Computed values

Al in place of Zr at the 180° domain wall on (100) in polar orthorhombic (Pca21) ZrO2, with the tetragonal pattern kept and the polar layers in register, charge -1, defect at (0, 0, 0) of the non-polar parent's cell, one defect per 51 Å² of wall by r2SCAN+rVV10 (remark: not checked against measurements; uncorrected for its images' field, which can attract the wall) => defect energy offset between the two domains, magnitude 0.011 eV
Si impurity replacing Hf at the 180° DW on (010) in the polar o-phase (Pca2_1) of Hf₀.₅Zr₀.₅O₂, tetragonal pattern not reversed, polar layers in register, cations ordered plane by plane alternating along c, biaxially strained -1% across the polar axis, charge 0, defect at (0, 0, 0) of the non-polar parent's unit cell, 53 Å² of wall per defect by LDA on r2SCAN+rVV10 geometries (remark: not checked against measurements) => defect energy offset between the two domains, magnitude 0.001 eV
Ba_Al at the 180° (112̄0) domain wall in wurtzite AlN, wall: armchair IDB, defect charge: -1, wall area per defect: 107 Å² by LDA on r2SCAN+rVV10 geometries (remark: not checked against measurements; uncorrected for its images' field, which can attract the wall) => defect energy offset between the two domains, magnitude 0.000 eV